DFT results

Within DFT (PBEsol), Mg₂GeSiO₆ (No. 146) (-3.6% biaxial strain in the (0001) plane) is found to have an a-axis lattice constant of 4.685 angstrom, a cell length c of 13.90 angstrom, a theoretical density of 4.623 g/cc, a mean distance to the closest neighbouring atom of 1.822 angstrom, a minimum first-shell coordination distance d_min of Si of 1.747 angstrom and a maximum distance from Si to its first-shell neighbors of 1.820 angstrom.

Within PBE+U, BaMnO₃ (No. 160) is found to have an a-axis lattice constant of 5.727 angstrom and a cell length c of 21.32 angstrom.

Within DFT (PBEsol), Fe₆CoPdNi₂ (No. 99) is found to have an a-axis lattice constant of 2.639 angstrom, a cell length c of 16.40 angstrom, a theoretical density of 8.981 g/cc, a mean distance to the closest neighbouring atom of 2.461 angstrom, a minimum first-shell coordination distance d_min of Co of 2.394 angstrom and a maximum distance from Co to its first-shell neighbors of 2.639 angstrom.

Within DFT (r2SCAN), W3Mo5N8 (P-6m2) is found to have an a-axis lattice constant of 2.847 angstrom, a cell length c of 22.99 angstrom, a theoretical density of 11.77 g/cc, a mean distance to the closest neighbouring atom of 2.159 angstrom, a minimum first-shell coordination distance d_min of W of 2.139 angstrom and a maximum distance from W to its first-shell neighbors of 2.260 angstrom.